First-principles data

r²SCAN with HSE06 band edges run on anatase (TiO₂), titanium-site rhodium (remark: less sure for a partly filled d or f shell; the carriers may be the host's own; a charge may not be stable; the host's gap is unsure) finished: (3+/2+) defect level above the top of the valence band = 0.49 eV, (3+/2+) defect level below the bottom of the conduction band = 3.14 eV
r2SCAN meta-GGA run on reduced-density amorphous InGaZnO₄ (ρ = 5.24 g cm⁻³), In atom (bonded to 5 O at 2.00 to 2.64 Å), pristine structure from quench run 3 (remark: such values missed their lab check, which had only other elements; a learned potential made the glass) finished: ¹¹⁵In NMR quadrupolar coupling parameter C_Q = 357 MHz, electric-field-gradient (EFG) asymmetry η = 0.65
r2SCAN meta-GGA run on amorphous In-Ga-O with In:Ga = 3:1, In atom (bonded to 6 O; 3.41 Å from the defect) at an O vacancy holding one H (charge -1; as H on metal; the missing O was bonded to 2 In and 1 Ga; nearest metals In at 2.0 Å, In at 2.0 Å, In at 3.4 Å, In at 3.4 Å and In at 3.5 Å) (remark: such values missed their lab check, which had only other elements; a learned potential made the glass; metals trap two of the electrons, and in HSE06 such forms are almost never as stable as charge +1) finished: ¹¹⁵In NMR quadrupolar coupling parameter C_Q = 319 MHz, electric-field-gradient (EFG) asymmetry η = 0.35
HSE06 hybrid DFT run on Ti_In-H complex near the a-HfO₂/a-In₂O₃ interface, 3.0 Å into the a-In₂O₃ from interface 1 (remark: one site in one model; not checked against measurements) finished: energy to release H to an interstitial site 4.9 Å into amorphous In₂O₃, Fermi level at the VBM of amorphous In₂O₃ = -0.42 eV, E_B, positive when bound, relative to interstitial H 4.9 Å deep in amorphous In₂O₃, E_F at the centre of the amorphous In₂O₃ gap = -0.42 eV, binding energy of H relative to interstitial H at 4.9 Å into the amorphous In₂O₃, positive for bound, E_F at the a-In₂O₃ CBM = -0.16 eV